DFT results

When the (0 0 1) facet of FeB-type titanium monosilicide (10.0 Å film) is calculated with WC, the work function Φ is 4.09 eV. When a (001) surface slab of PdAl (about 7 Å thick, with Pt for the outermost Al) is calculated with DFT (PBE), the work function Φ is 4.89 eV.